ZnF$_{2}$ (110), ligand transfer F* + AlCl3 → Cl* + AlFCl2, which hands Cl to a top Zn atom (originally bonded to 5 F), 1.65 nm² slab cell by r2SCAN+rVV10 → Cl-Zn distance of the newly formed bond in the product 2.54 Å
fluorinated wurtzite ZnO(10-10), with 11.9 F per nm², ligand transfer F* + CH3COCl → Cl* + CH3COF, which hands Cl to a top Zn atom (originally bonded to 4 F and 1 O), 1.34 nm² cell by r2SCAN+rVV10 (remark: the surface is metastable, as it has a lower form) → Cl-Zn distance of the newly formed bond in the product 2.29 Å